- amorphous indium gallium zinc oxide with an atomic ratio of In:Ga:Zn = 4:2:3, O atom (bonded to 3 In and 1 Zn at 2.06 to 2.21 Å), non-defective cell, melt-quench realization 5: DFT-r2SCAN (remark: such values missed their lab check; a learned potential made the glass) oxygen-17 quadrupolar coupling C_Q -1.98 MHz, asymmetry parameter of the nuclear quadrupole interaction 0.05
- SiFI3 adsorbed on Si-terminated TaSi2(10-12): optB88-vdW//rev-vdW-DF2 (remark: the same calculation in rev-vdW-DF2 missed its lab check) adsorption energy (negative values indicate binding) -0.78 eV, formation energy ΔE_f with respect to gaseous HF, SiH₄, HI and H₂ -4.05 eV
- *CH₂CHC → *CHCHC + *H on the Al/Sc-terminated Al₃Sc(111) facet: RPBE//rev-vdW-DF2 activation energy from the adsorbed reactant 0.64 eV
- Ga dangling bond back-bonded to three N atoms near the interface of SiO₂ on the polar faces of Al₀.₂₅Ga₀.₇₅N, depth 0.6 Å in Al₀.₂₅Ga₀.₇₅N from interface 1 between metal-polar (0001) Al₀.₂₅Ga₀.₇₅N and SiO₂: DFT-HSE06 (remark: one site in one model; this method missed its lab check) isotropic HFCC (69Ga) of the atom with the largest spin population, charge state 0 3425.0 MHz
- hydroxylated monoclinic ZrO2(-111), with 4.5 bridging OH per nm², HfCl4 adsorbed on a full inhibitor layer of ethanol (bound by EtOH + OH* → C2H5O* + H2O; 4.5 per nm²), less one molecule per cell,, 1.33 nm² cell: ωB97M-V//r2SCAN+rVV10 (remark: not checked against measurements; includes a rearrangement of the surface) molecular adsorption energy, E(surface + molecule) − E(surface) − E(molecule) -3.33 eV
- antipolar Pbca-ZrO₂ with 6.25% of the host cations replaced by silicon, on a (111) polar-phase template at 0% epitaxial strain, in its own energetically favored orientation, one Zr₃₀Si₂O₆₄ quasirandom configuration: DFT-PBEsol (remark: not checked against measurements) ΔE vs. polar Pca21 film 25.5 meV per formula unit
- bixbyite In₂O₃, Hg substitutional on In (Hg_In), most stable configuration of each charge state: DFT-HSE06 (remark: not checked against measurements) change in defect formation energy at -1.5% volumetric strain under hydrostatic deformation, charge state -1, Fermi level at the VBM 112 meV, change in defect formation energy at +1.5% volumetric strain under hydrostatic deformation, charge state -1, Fermi level at the VBM -111 meV, formation energy shift for q = -1 at E_F = E_V under -2% in-plane biaxial strain on (001), energetically preferred orientation 84 meV, formation energy shift for q = -1 at E_F = E_V under +2% in-plane biaxial strain on (001), energetically preferred orientation -204 meV, strain-induced shift in formation energy for the lowest-energy defect orientation, uniaxial stress along [110], -1% strain, q = -1, E_F = E_VBM 6 meV, strain-induced shift in formation energy for the lowest-energy defect orientation, uniaxial stress along [110], +1% strain, q = -1, E_F = E_VBM -38 meV
- gas-phase electron-impact dissociative ionization e + SiH(OH)₂ → SiH(OH)⁺ + OH + 2e: ωB97M-V//ωB97X-D3(BJ) (remark: not checked against measurements) 0 K thermochemical threshold energy 12.51 eV
- amorphous indium gallium zinc oxide with an atomic ratio of In:Ga:Zn = 2:2:1, O atom (bonded to 2 Ga and 1 Zn; 3.52 Å from the defect) at interstitial H (charge -1; as a hydroxyl; nearest metals Zn at 2.5 Å, Ga at 2.5 Å, In at 2.7 Å, Ga at 2.8 Å and Ga at 2.8 Å): DFT-r2SCAN (remark: such values missed their lab check; a learned potential made the glass; metals trap two of the electrons, and in HSE06 such forms are almost never as stable as charge +1) oxygen-17 quadrupolar coupling C_Q 4.74 MHz, asymmetry parameter of the nuclear quadrupole interaction 0.43
- amorphous SiO2 with 4.1 OH per nm², Cl atom (in Cl2Si; bonded to Si; one of 2 alike) of reacted SiCl2 (inserted into a surface Si-O bond), coverage 0.69 per nm²: r2SCAN+rVV10 (remark: one small patch, and a learned potential made the glass; the surface is metastable, as it has a lower form; other products may be lower) d_Cl-Si 2.05 Å, height h above the top non-H atom of the adsorbate-free slab -0.3 Å
- AlMo₃ in Pm3̄n, complex of one Al atom on an Mo site and one Mo vacancy: DFT-PBEsol (remark: the same calculation in r2SCAN missed its lab check on diffusion in compounds) effective defect formation energy in the stoichiometric compound at 300 °C 3.87 eV
- bare Ru(0001) slab, reaction Ru(C6H6)(chd) → C12H13Ru* + H* (by C-H scission; Ru(C6H6)(chd) = (benzene)(1,3-cyclohexadiene)ruthenium) at a full inhibitor layer of (dimethylamino)trimethylsilane (bound by SiMe3(NMe2) → SiC5H14N* + ½ H2; 1.9 per nm²), cell footprint 1.57 nm²: optB88-vdW//r2SCAN+rVV10 (remark: not checked against measurements; the inhibitors move aside, over an unknown barrier) TS energy relative to separated reactants -0.13 eV, E_TS − E_IS, with the adsorbed state as initial state (IS) 0.64 eV, TS energy on the inhibited surface relative to that on the uninhibited surface, each at its best site 2.32 eV, reaction energy with the products still adsorbed, referenced to the separated reactants -0.73 eV
- gaseous B(NH2), name: amidoboron: ωB97M-V//ωB97X-D3(BJ) cation relaxation energy (E_relaxed − E_neutral geometry) -0.11 eV
- gas-phase ion-pair formation e⁻ + Se(OH)(OiPr) → Se(OH)⁻ + OiPr⁺ (rearranged) + e⁻: CCSD(T)//ωB97X-D3(BJ) (remark: not checked against measurements) 0 K thermochemical threshold energy 6.49 eV
- InGaZnO₄ with an amorphous structure, H atom (neighbours Ga at 1.60 Å (which has 3 O), Zn at 1.85 Å (4 O), Zn at 2.20 Å (2 O); nearest O at 2.67 and 2.68 Å) at an O vacancy holding one H (charge -1; as H on metal; the missing O was bonded to 1 Ga and 2 Zn; nearest metals Zn at 1.9 Å, Ga at 2.0 Å, Zn at 2.1 Å, Ga at 2.6 Å and Zn at 2.9 Å): HSE06 on r2SCAN geometries (remark: such values missed their lab check, which had only other elements; a learned potential made the glass; metals trap two of the electrons, and in HSE06 such forms are almost never as stable as charge +1; includes a lasting rearrangement of the glass) ²H quadrupole coupling constant C_Q 0.075 MHz, asymmetry parameter of the nuclear quadrupole interaction 0.31
- Cu2O(100) with 5.6 bridging OH per nm² (a model of copper's native oxide), reaction O-H* + Ru(acac)2(CO)2 → O-Ru(acac)(CO)2* + Hacac (Ru(acac)2(CO)2 = bis(acetylacetonato)dicarbonylruthenium), 1.43 nm² cell: rev-vdW-DF2//r2SCAN+rVV10 (remark: r2SCAN+rVV10 missed its lab check on barriers; a higher saddle may lie on the way; an unconfirmed saddle) E_TS − E_IS, with the adsorbed state as initial state (IS) 1.23 eV, TS energy relative to separated reactants 0.37 eV